Computed values

When Sn3GeTe3Se (R3m) (-3% biaxial strain in the (0001) plane) is calculated with r2SCAN meta-GGA, the total energy per atom referenced to zero strain is 7.388 meV/atom and the average in-plane stress (σ_xx + σ_yy)/2 (tensile > 0) is -1.076 GPa.
When NbGaC2 (P63mc) is calculated with PET-OMat-S (machine-learned potential) (remark: without LO-TO splitting), the highest-frequency Γ mode without LO–TO splitting is 772 cm^-1.